We ran GGA-PBEsol on monoclinic Cd2HgS3 (Cc) and found that its isotropic shear modulus μ (Hill approximation) is 17.02 GPa, its isotropic Young's modulus in the Voigt–Reuss–Hill (VRH) scheme is 46.73 GPa, its Hill-averaged Poisson ratio is 0.373, its speed of sound (longitudinal, polycrystalline) is 3.816 km/s and its transverse elastic wave velocity in the polycrystal is 1.718 km/s.
When monoclinic La3Al15Zr5O37 (Cc) is calculated with MACE-MPA-0 (machine-learned potential), the isotropic shear modulus μ (Hill approximation) is 58.51 GPa, the isotropic Young's modulus in the Voigt–Reuss–Hill (VRH) scheme is 151.4 GPa, the Hill-averaged Poisson ratio is 0.293, the speed of sound (longitudinal, polycrystalline) is 6.674 km/s, the transverse elastic wave velocity in the polycrystal is 3.608 km/s and the elastic-constant Debye temperature TD is 531.0 K.
When trigonal Ir7RhNi2 (P3m1) is calculated with PET-OMat-S (machine-learned potential), the isotropic shear modulus μ (Hill approximation) is 109.9 GPa, the isotropic Young's modulus in the Voigt–Reuss–Hill (VRH) scheme is 293.1 GPa, the elastic stiffness c11 is 498.6 GPa, the elastic stiffness c12 is 197.3 GPa, the elastic stiffness c13 is 195.7 GPa and the elastic stiffness c33 is 470.5 GPa.
We ran PET-MAD-S 1.6 (machine-learned potential) on cubic BaB6 (Pm-3m) and found that its isotropic shear modulus μ (Hill approximation) is 112.7 GPa, its isotropic Young's modulus in the Voigt–Reuss–Hill (VRH) scheme is 268.4 GPa, its elastic stiffness c11 is 324.8 GPa, its elastic stiffness c12 is 54.67 GPa, its elastic stiffness c44 is 99.85 GPa and its Hill-averaged Poisson ratio is 0.191. Experiment gives it a Young's modulus of 385 GPa (CaB6 type).
We ran PET-OMat-S (machine-learned potential) on tetragonal NaMg2AlSe4 (I-42m) and found that its isotropic shear modulus μ (Hill approximation) is 13.33 GPa, its isotropic Young's modulus in the Voigt–Reuss–Hill (VRH) scheme is 35.91 GPa, its elastic stiffness c11 is 58.11 GPa, its elastic stiffness c12 is 32.06 GPa, its elastic stiffness c13 is 34.73 GPa and its elastic stiffness c33 is 40.69 GPa.
When monoclinic Ni3Fe2Co (Cm) is calculated with MACE-MPA-0 (machine-learned potential), the isotropic shear modulus μ (Hill approximation) is 80.19 GPa, the isotropic Young's modulus in the Voigt–Reuss–Hill (VRH) scheme is 209.4 GPa, the Hill-averaged Poisson ratio is 0.306, the speed of sound (longitudinal, polycrystalline) is 5.822 km/s, the transverse elastic wave velocity in the polycrystal is 3.079 km/s and the elastic-constant Debye temperature TD is 456.0 K.
When orthorhombic RhSbS (Pmn2_1) (on the lattice of RhAsS) is calculated with r²SCAN, the isotropic shear modulus μ (Hill approximation) is 82.64 GPa, the isotropic Young's modulus in the Voigt–Reuss–Hill (VRH) scheme is 221.7 GPa, the Hill-averaged Poisson ratio is 0.342, the speed of sound (longitudinal, polycrystalline) is 6.377 km/s and the transverse elastic wave velocity in the polycrystal is 3.128 km/s.
When rhombohedral LiNbF6 (R-3) is calculated with SevenNet-l3i5 (machine-learned potential) (remark: doubtful), the isotropic shear modulus μ (Hill approximation) is 18.06 GPa, the isotropic Young's modulus in the Voigt–Reuss–Hill (VRH) scheme is 44.42 GPa, the elastic stiffness c11 is 50.21 GPa, the elastic stiffness c12 is 14.22 GPa, the elastic stiffness c13 is 17.69 GPa and the elastic stiffness c33 is 46.95 GPa.
When trigonal Zr2Nb3CrN6 (P3m1) is calculated with MACE-MPA-0 (machine-learned potential), the isotropic shear modulus μ (Hill approximation) is 101.3 GPa, the isotropic Young's modulus in the Voigt–Reuss–Hill (VRH) scheme is 270.6 GPa, the elastic stiffness c11 is 394.8 GPa, the elastic stiffness c12 is 193.9 GPa, the elastic stiffness c13 is 228.2 GPa and the elastic stiffness c33 is 387.1 GPa.
We ran r²SCAN on tetragonal Hf4FeIr3 (I4/mmm) (remark: doubtful) and found that its isotropic shear modulus μ (Hill approximation) is 59.18 GPa, its isotropic Young's modulus in the Voigt–Reuss–Hill (VRH) scheme is 161.6 GPa, its elastic stiffness c11 is 292.8 GPa, its elastic stiffness c12 is 147.1 GPa, its elastic stiffness c13 is 163.8 GPa and its elastic stiffness c33 is 263.7 GPa.
We ran SevenNet-0 (machine-learned potential) on tetragonal La2MnCo3P4 (P-4m2) (on the lattice of La2MnIr3P4) and found that its isotropic shear modulus μ (Hill approximation) is 24.46 GPa, its isotropic Young's modulus in the Voigt–Reuss–Hill (VRH) scheme is 62.06 GPa, its elastic stiffness c11 is 78.62 GPa, its elastic stiffness c12 is 36.07 GPa, its elastic stiffness c13 is 23.94 GPa and its elastic stiffness c33 is 78.28 GPa.
When tetragonal TaRu5Al4 (P4/mmm) is calculated with PET-OMAD-S (machine-learned potential), the isotropic shear modulus μ (Hill approximation) is 112.6 GPa, the isotropic Young's modulus in the Voigt–Reuss–Hill (VRH) scheme is 287.4 GPa, the elastic stiffness c11 is 357.2 GPa, the elastic stiffness c12 is 148.6 GPa, the elastic stiffness c13 is 141.5 GPa and the elastic stiffness c33 is 347.3 GPa.
When MgSn3N4 (Pm-3m) is calculated with PET-OMat-S (machine-learned potential), the isotropic shear modulus μ (Hill approximation) is 82.21 GPa, the isotropic Young's modulus in the Voigt–Reuss–Hill (VRH) scheme is 204.6 GPa, the elastic stiffness c11 is 218.8 GPa, the elastic stiffness c12 is 90.48 GPa, the elastic stiffness c44 is 97.04 GPa and the Hill-averaged Poisson ratio is 0.244.
We ran MACE-MPA-0 (machine-learned potential) on rhombohedral MgCdZn5O7 (R3m) and found that its isotropic shear modulus μ (Hill approximation) is 36.63 GPa, its isotropic Young's modulus in the Voigt–Reuss–Hill (VRH) scheme is 99.56 GPa, its elastic stiffness c11 is 179.0 GPa, its elastic stiffness c12 is 87.32 GPa, its elastic stiffness c13 is 79.39 GPa and its elastic stiffness c33 is 208.6 GPa.
When monoclinic AlNbCN (C2/m) is calculated with MACE-MPA-0 (machine-learned potential), the isotropic shear modulus μ (Hill approximation) is 101.4 GPa, the isotropic Young's modulus in the Voigt–Reuss–Hill (VRH) scheme is 267.5 GPa, the Hill-averaged Poisson ratio is 0.319, the speed of sound (longitudinal, polycrystalline) is 8.124 km/s, the transverse elastic wave velocity in the polycrystal is 4.188 km/s and the elastic-constant Debye temperature TD is 638.0 K.
We ran SevenNet-l3i5 (machine-learned potential) on tetragonal Ni9AuSi2 (P4/mmm) and found that its isotropic shear modulus μ (Hill approximation) is 59.63 GPa, its isotropic Young's modulus in the Voigt–Reuss–Hill (VRH) scheme is 162.7 GPa, its elastic stiffness c11 is 247.8 GPa, its elastic stiffness c12 is 169.5 GPa, its elastic stiffness c13 is 178.5 GPa and its elastic stiffness c33 is 251.0 GPa.